DFT results

compound & system & method & remark & energy of the +1/0 charge transition level above the valence-band maximum of germanium [eV] \\
\hline
O dangling bond with a single Ge back-bond near the GeO$_{2}$/Ge(110) interface & 1.6 Å into the amorphous GeO2 from interface 1 & TASK & one site in one model; one charge is only metastable; the defect moves or rebonds away from this site; a nearby site is lower; a lower state of another sort isn't counted; its rebonding leaves an atom further out short of a bond; the same calculation in HSE06 missed its lab check & -1.30 \\